{"formula": "GaIn2Sb3", "sg": "Imm2, No. 44", "case": "(100) surface plane, 4.5 Å thin film", "xc": "DFT (r2SCAN)", "average nearest-neighbor distance [Å]": 2.682, "slab thickness between the outermost nuclei [Å]": 2.897, "minimum atomic pair distance r_min [Å]": 2.606}
{"formula": "FeLaO3", "sg": "R-3c, No. 167", "experiment": "FeLaO3 (orthorhombic perovskite, Pnma): saturation moment per atom = 0.0088 μB (single crystal, in a saturating field, weak ferromagnetic moment of canted antiferromagnet, bulk)", "xc": "DFT (PBEsol)", "net spin moment [μ_B/atom]": 0.61}
{"formula": "Bi2Sb4Se2Te7", "sg": "P1, No. 1", "case": "neutral Sb vacancy defect (site 3 of 4), 30 atoms per supercell", "xc": "r2SCAN+rVV10", "remark": "doubtful", "total spin magnetic moment of the cell [μ_B]": 0.196, "highest spin magnetic moment among all atomic sites [μ_B]": 0.023}
{"formula": "In3P2Sb", "sg": "P3m1, No. 156", "xc": "PBE+D3(BJ)", "calculated electronic gap between occupied and empty levels [eV]": 0.000}
{"formula": "GeSi2", "sg": "C2/m", "case": "neutral Si vacancy (site 3 of 4), 72-atom cell, Ge-rich", "xc": "DFT (r2SCAN)", "remark": "doubtful", "formation energy E_f [eV]": 2.73}
{"formula": "Cu2CaSrO4", "sg": "I4/mmm, No. 139", "case": "substitutional Au on the Cu site, 25% Au-doped", "xc": "DFT (PBE)", "remark": "doubtful", "⟨d⟩ from the doped site to its 4 NNs [Å]": 2.058}
{"formula": "ScAlIn2O6", "sg": "Cm", "xc": "DFT (r2SCAN)", "remark": "doubtful: the cell and its end members may not have kept one structure", "ΔE_mix vs. Cm ScAl3O6 and Cm ScIn3O6 [meV per atom]": 56.13}
{"formula": "CdMg", "case": "(110)-oriented film, t ≈ 8 Å, outermost Cd atoms replaced with Sc", "xc": "DFT (PBE)", "calculated electronic band gap [eV]": 0.00}
{"formula": "cubic PbCsF3", "sg": "Pm-3m, No. 221", "xc": "PBE0@PBE", "calculated electronic band gap [eV]": 4.71}
{"formula": "ZrHfO4", "sg": "P21/m, No. 11", "case": "(010) surface plane, 3.6 Å thin film", "xc": "SevenNet-0 (machine-learned potential)", "specific surface energy [J/m2]": 0.85}
{"formula": "spinel In2MgO4", "case": "neutral In vacancy defect, 28 atoms per supercell", "xc": "DFT (r2SCAN)", "calculated widest DOS gap near the Fermi level E_F [eV]": 1.798, "calculated electronic gap between occupied and empty levels [eV]": 0.000}
{"formula": "MgGeTi2O6", "sg": "R3, No. 146", "xc": "DFT (PBE)", "remark": "doubtful", "C11 [GPa]": 235.8, "C12 [GPa]": 142.9}